Crystal; Symmetry; Case; Method; Remark; Result
HfZr2Cu; P4/mmm; (110) surface, 4.4 Å film; DFT-PBEsol; -; DOS within ~0.2 eV of E_F 1.116 states/eV per atom
Fe5Ge3; Im-3m; -; PET-OMat-S (machine-learned potential); -; bulk modulus B 190 GPa
Pt4NiPd3Au4Ga4; I4mm; -; DFT-r2SCAN; -; "mass density 15.30 g/cm³; ⟨d_NN⟩ 2.625 Å; cell length a 5.811 Å; c 14.30 Å; average distance from Pd to its 13 nearest neighbors 2.801 Å; average distance from Ni to its 13 nearest neighbors 2.780 Å"
Fe5GaAl2; I4/mmm; neutral gallium vacancy, 32-atom cell, from the pure elements; BEEF-vdW; doubtful: it includes the strain energy of another functional's geometry; ΔE_f 1.94 eV
Ag3Pd2Sn; C2; -; PET-MAD-S 1.6 (machine-learned potential); -; bulk modulus B 108 GPa
MnRh2Ga; Fm-3m; -; PBEsol+SOC; -; magnetization M 1.03 μ_B/atom
V3Se4; C2/m; -; DFT-r2SCAN; -; E_f -0.92 eV atom⁻¹
MgLaSn; I4/mmm; -; DFT-r2SCAN; doubtful: the average over energy may be far from the value at the Fermi level itself, and can even change the other way; DOS within ~0.4 eV of E_F 0.451 states/eV per atom
ZrPd14Sn; P4/mmm; -; r2SCAN-L; -; DOS within ~0.4 eV of E_F 0.974 states/eV per atom
Cu2GeSe3 (copper germanium selenide); P31m; neutral copper vacancy (site 2 of 2), 36-atom cell, from the pure elements; DFT-r2SCAN; -; ΔE_f 0.33 eV
Sr2AuAl; R3m; (11-20) surface, 9.0 Å film; DFT-HSE06; -; DOS within ~0.2 eV of E_F 0.726 states/eV per atom
Cs3CoH6; Fm-3m; (110) surface, 12.4 Å film; DFT-HSE06; -; "extent of the slab's atomic coordinates along the surface normal 11.31 Å; shortest interatomic distance 1.537 Å"